At the rMS-RPBEl level, tetragonal MgNiIn (I4mm) shows an energy of formation of -0.13 eV per atom.

At the PET-OMat-S+D3(BJ) (machine-learned potential) level, monoclinic Li2ZnScInSe4S (Cm) shows a transverse speed of sound in a polycrystal of 1.778 km/s and an elastic Debye temperature of 206.2 K.